Computed values

hexagonal ScNiAs (P6̄2m) / DFT-r2SCAN / magnetic moment: 0.00 μ_B/atom
orthorhombic Rh₂CuAuZn₂Ge (Imm2) / DFT-r2SCAN / magnetic moment: 0.00 μ_B/atom
PrTi2Al20 (Fd-3m) / DFT-r2SCAN (remark: 4f moments left out) / magnetic moment: 0.00 μ_B/atom
tetragonal Ta₄Os (I4/m) / DFT-r2SCAN / magnetic moment: 0.00 μ_B/atom
hexagonal Gd₄NiSi₃O₁₃ (P6₃) / DFT-r2SCAN (remark: the magnetic order is undecided) / magnetic moment: 0.10 μ_B/atom
A15 Nb₃Ge / BEEF-vdW / magnetic moment: 0.00 μ_B/atom
C2SF6 (P-1) / r2SCAN+rVV10 / magnetic moment: 0.00 μ_B/atom
trigonal K₃Ba₇₀(BO₃)₂₄P₂₃ (P3̄m1) / DFT-r2SCAN / magnetic moment: 0.00 μ_B/atom